r2SCAN meta-GGA run on Ti2AlN (space group P6_3/mmc, no. 194), In diffusion by exchange with a vacancy, on Al's site, paired with a vacancy of Al (remark: not checked against measurements) finished: solute–vacancy binding energy (positive = attractive) = 0.17 eV
r2SCAN meta-GGA run on amorphous oxide with a metal composition of In:Ga:Zn = 1:2:1, Ga atom (bonded to 4 O; to 5 O without the defect; 2.51 Å from the defect) at an O vacancy holding one H (charge -1; as H on metal; the missing O was bonded to 2 In, 1 Ga and 1 Zn; nearest metals Zn at 1.9 Å, In at 2.3 Å, In at 2.3 Å, Ga at 2.5 Å and In at 3.4 Å) (remark: not checked against measurements; a learned potential made the glass; it may ionize in a larger cell; metals trap two of the electrons, and in HSE06 such forms are almost never as stable as charge +1; without the cell's charged background, about 0.2 eV higher per unit of positive charge; with the core hole its sign may differ) finished: ΔEB(Ga 1s, initial state) with respect to the pristine-film Ga average = -0.34 eV, Ga 1s binding energy shift in the initial-state approximation, relative to the same atom without the defect = -0.16 eV
optB88-vdW on rev-vdW-DF2 geometries run on pristine Cu(100), ordered monolayer of the thiol C7H8S (R-SH → RS* + ½ H2, R = benzyl), 5.26 molecules per nm², 2 per cell (remark: not checked against measurements; noisy by about 0.05 eV) finished: substrate work function before coating = 4.83 eV
r²SCAN+rVV10 run on NH2/NH-terminated β-Si3N4(0001) (6.0 NH2 nm⁻², 6.0 NH nm⁻²), band of the antisymmetric Hf-N stretch of NH2 bonded to Hf (mixed with the rock of NH2 bonded to Hf; one mode per cell) at the reacting site after the step N-Hf(NH2)(NEtMe)2* + NH3 → N-Hf(NH2)2(NEtMe)* + HNEtMe (earlier: Hf(NEtMe)4 binds at N-H and loses NEtMe as HNEtMe, then NH3 replaces the grafted group's NEtMe with NH2, releasing HNEtMe), 1.5 nm² cell (remark: not checked against measurements; the product may have lower forms; less sure, as it couples to atoms that were held) finished: per-cell infrared absorption intensity for light polarized normal to the surface = 0.0 km/mol
ωB97X-V run on saddle point for the gas-phase WH(O)F3 + AlH3 → WH2(O)F2 + AlH2F ligand-exchange reaction, singlet path finished: magnitude of ν_imag = 88 cm⁻¹, length of the additional O-Al bond between the two reactants = 1.76 Å, Mayer bond order of the extra oxygen–aluminum bond connecting the two reactant fragments = 0.87, net charge of the first reactant fragment from Hirshfeld population analysis = -0.26 e
LDA on r²SCAN+rVV10 geometries run on wurtzite-phase Al0.67Sc0.33N(0001) layer between two molybdenum (110) contacts held at the same potential, 8 cation planes thick, ordered alloy with zigzag chains of the rarer cation, bcc Mo strained to fit the film, abrupt single-domain model, with Ta in place of the metal of the electrode's first plane at its top interface (remark: not checked against measurements; such voltages were far off in lab checks, mostly with the wrong sign) finished: built-in potential at zero displacement field (top minus bottom electron barrier) = -0.15 V
optB88-vdW//rev-vdW-DF2 run on surface reaction CHCHCHCHCO_ads → CCHCHCHCO_ads + H_ads on single-crystal Pt(111) (remark: not checked against measurements) finished: surface reaction energy ΔE, each adsorbate in its own cell = 0.05 eV
r2SCAN meta-GGA run on Si (space group Fd-3m), interstitial Ge at the perfect 60° dislocation, Burgers vector 1/2⟨110⟩, line along ⟨110⟩, glide plane (111), core structure: glide set, with a 5/7 ring and its core atoms paired along the line, one defect per 15.4 Å of line (remark: this method missed its lab check) finished: segregation energy to the dislocation for charge state 0, sign chosen so that positive means attraction = 2.52 eV
HSE06 on r²SCAN geometries run on gallium zinc oxide (amorphous, 1 Ga per 5 Zn), O atom (bonded to 4 Zn; 3.80 Å from the defect) at an O vacancy holding one H (charge -1; as H on metal; the missing O was bonded to 5 Zn; nearest metals Zn at 2.0 Å, Zn at 2.0 Å, Zn at 2.2 Å, Zn at 2.4 Å and Zn at 2.5 Å) (remark: such values missed their lab check; a learned potential made the glass; it may ionize in a larger cell; metals trap two of the electrons, and in HSE06 such forms are almost never as stable as charge +1) finished: ¹⁷O QCC (C_Q) = -2.78 MHz
binary-encounter-Bethe (BEB) theory on G0W0 levels//ωB97X-D3(BJ) run on gaseous GeEtCl3, name: trichloro(ethyl)germane (remark: not checked against measurements) finished: total cross section for ionization by electron impact at 100 eV = 18.1 Å², total cross section for ionization by electron impact at 200 eV = 13.9 Å², total cross section for ionization by electron impact at 500 eV = 7.96 Å², total cross section for ionization by electron impact at 1000 eV = 4.76 Å²
harmonic transition-state theory on optB88-vdW//rev-vdW-DF2 run on H2O* → OH* + H*, Ru(10-15), 1.2 chd nm⁻² precoverage, 1.69 nm² cell, chd: 1,3-cyclohexadiene (remark: the same calculation in rev-vdW-DF2 missed its lab check on clean surfaces' barriers; any barrier to entering the layer is left out) finished: log10(reaction probability per collision from the gas) at 300 °C, site blocking by the layer ignored = -1.3
RPBE//rev-vdW-DF2 run on reaction Si3H8* + Br* → SiH3SiH2SiH2* + HBr* on Si-terminated TaSi2(10-12) precovered with 7.9 Br per nm², 1.53 nm² cell (remark: not checked against measurements; the surface itself rearranges; an adsorbed state may be short-lived; it may split as it lands; the layer rearranges into a higher form than its reference, and a lower one may exist; the layer has a lower arrangement that the search missed; may include a further rebuilding of the surface) finished: surface reaction energy ΔE, each adsorbate in its own cell = 0.18 eV